| Formula | Symmetry | Case | Functional | Remark | Result | lab value |
|---|---|---|---|---|---|---|
| MoB | I41/amd | - | r2SCAN meta-GGA | - | unit-cell parameter a 3.1157 Å; lattice parameter c 16.9592 Å | a = 3.11, c = 16.95 Å (tetragonal) |
| bare GaP(110) | - | etch step *Ga + *PH2 + HCl(g) → *Ga-Cl + PH3(g) (HCl turning PH2 into PH3; once the site has reacted with 2 HCl), 1.25 nm² cell | r²SCAN+rVV10 | not checked against measurements; a better way to the gas may need less; a lower path may exist; the saddle may be that of another motion | overall barrier including desorption (largest rise from any state to a later one) 1.09 eV | - |